Within r²SCAN+rVV10, Sr₂InBiN (space group P4/mmm, #123) is found to have a visible light transmittance of a 10 nm film of 26 %, a spectral width of the hyperbolic regime of 0.53 eV and an avg. Im ε_inter for λ from 800 to 2500 nm of 7.4.

Y₂ScS₃ (space group P-3m1, #164) was studied in DFT-r2SCAN, where its visible light transmittance of a 10 nm film equals 78 %, its spectral width of the hyperbolic regime equals 0.00 eV and its avg. Im ε_inter for λ from 800 to 2500 nm equals 4.1.

YScZr₂N₄ (space group Imma, #74) was studied in DFT-r2SCAN, where its visible light transmittance of a 10 nm film equals 91 %, its spectral width of the hyperbolic regime equals 0.00 eV and its avg. Im ε_inter for λ from 800 to 2500 nm equals 3.4.

Sc₅PS₄ (space group Immm, #71) was studied in DFT-r2SCAN, where its visible light transmittance of a 10 nm film equals 80 %, its spectral width of the hyperbolic regime equals 0.00 eV and its avg. Im ε_inter for λ from 800 to 2500 nm equals 2.0.

Within DFT-r2SCAN, Y₆SeS₅ (space group C2/m, #12) is found to have a visible light transmittance of a 10 nm film of 71 %, a spectral width of the hyperbolic regime of 0.00 eV and an avg. Im ε_inter for λ from 800 to 2500 nm of 23.

ordered Sr₀.₅Ca₀.₅ (space group Pmma, #51) was studied in DFT-r2SCAN, where its visible light transmittance of a 10 nm film equals 48 %, its spectral width of the hyperbolic regime equals 0.00 eV and its avg. Im ε_inter for λ from 800 to 2500 nm equals 27.

KZrS2 (space group R-3m) was studied in DFT-r2SCAN, where its visible light transmittance of a 10 nm film equals 89 %, its spectral width of the hyperbolic regime equals 1.18 eV and its avg. Im ε_inter for λ from 800 to 2500 nm equals 0.29.

ZrAt₂Br (space group Cmcm, #63) was studied in r²SCAN+rVV10, where its visible light transmittance of a 10 nm film equals 84 %, its spectral width of the hyperbolic regime equals 1.14 eV and its avg. Im ε_inter for λ from 800 to 2500 nm equals 0.77.